Formula & Space group & System & Method & Density of states within about 0.4 eV of the Fermi level [states/eV per atom] & Spin polarisation near the Fermi level [%] & Net spin moment of the cell [μB] & Largest spin moment on one atom [μB] \\
\hline
Mn$_{2}$GeS$_{4}$ & I4$_{1}$/amd, No. 141 & S-site As (As$_{S}$), 1 in 16 & r²SCAN & 0.508 & 14.23 & 30.2 & 3.690 \\